r2SCAN on HSE06 geometries predicts that the (Mg_B–B_N) defect complex in hexagonal boron nitride (at the measured lattice, charge +2, spin 1/2, about Cs symmetry, nucleus: B with 2 N at 1.42 to 1.48 Å, 2.9 Å from the atom with the most spin, mean of 2 alike) (remark: in a test radical the isotropic part was over 25% off the all-electron value) has an isotropic component of the boron-11 hyperfine interaction of 2.66 MHz and an A_dip(¹¹B) (A∥ = A_iso + 2A_dip) of 5.74 MHz.